DFT results

Q: What does r2SCAN+rVV10 shifted to the HSE06 gap give for I₄Rb₂Te [#139]?
A: The long-wavelength refractive index is 2.17, the optical permittivity ε_opt is 4.69, the RI at 589 nm is 2.38, the optical anisotropy Δn in the long-wavelength limit is 0.601, the refractive-index anisotropy at 589 nm is 0.828 and the photon energy at which the direct absorption coefficient reaches 1 μm⁻¹ is 2.94 eV.

Task: estimate the r2SCAN+U shifted to the HSE06 gap result for YCrO₃ (yttrium orthochromite) [#15].
Answer: long-wavelength refractive index 2.10, optical permittivity ε_opt 4.43, RI at 589 nm 2.15, optical anisotropy Δn in the long-wavelength limit 0.043, refractive-index anisotropy at 589 nm 0.043 and V_d 36

Q: What does r2SCAN shifted to the HSE06 gap + spin-orbit coupling give for RbAtBr2 [R-3m]?
A: The long-wavelength refractive index is 1.73, the optical permittivity ε_opt is 3.00, the RI at 589 nm is 1.81, the optical anisotropy Δn in the long-wavelength limit is 0.529, the refractive-index anisotropy at 589 nm is 0.649 and the photon energy at which the direct absorption coefficient reaches 1 μm⁻¹ is 2.81 eV.

Task: estimate the r2SCAN+U shifted to the HSE06 gap result for LiLuMnO₃ [#63].
Answer: long-wavelength refractive index 1.88, optical permittivity ε_opt 3.53, RI at 589 nm 1.93, optical anisotropy Δn in the long-wavelength limit 0.194, refractive-index anisotropy at 589 nm 0.207 and V_d 19

Q: What does r2SCAN+rVV10 shifted to the HSE06 gap give for Cl₆MgNaPb [#163]?
A: The long-wavelength refractive index is 1.95, the optical permittivity ε_opt is 3.81, the RI at 589 nm is 2.33, the optical anisotropy Δn in the long-wavelength limit is 0.097, the refractive-index anisotropy at 589 nm is 0.236 and the photon energy at which the direct absorption coefficient reaches 1 μm⁻¹ is 2.08 eV.

Q: What does r2SCAN shifted to the HSE06 gap give for AgF₈LiZn₂ [#65]?
A: The long-wavelength refractive index is 1.77, the optical permittivity ε_opt is 3.12, the RI at 589 nm is 1.90, the optical anisotropy Δn in the long-wavelength limit is 0.471, the refractive-index anisotropy at 589 nm is 0.667 and the photon energy at which the direct absorption coefficient reaches 1 μm⁻¹ is 2.31 eV.

Task: estimate the r2SCAN shifted to the HSE06 gap result for H₅RbSi [#46].
Answer: long-wavelength refractive index 1.76, optical permittivity ε_opt 3.09, RI at 589 nm 1.81, optical anisotropy Δn in the long-wavelength limit 0.105, refractive-index anisotropy at 589 nm 0.128 and V_d 20

Task: estimate the r2SCAN+rVV10 shifted to the HSE06 gap result for Ba6Bi2SbN [P21/c].
Answer: long-wavelength refractive index 3.02, optical permittivity ε_opt 9.12, RI at 589 nm 3.73, optical anisotropy Δn in the long-wavelength limit 0.112, refractive-index anisotropy at 589 nm 0.360 and photon energy at which the direct absorption coefficient reaches 1 μm⁻¹ 1.23 eV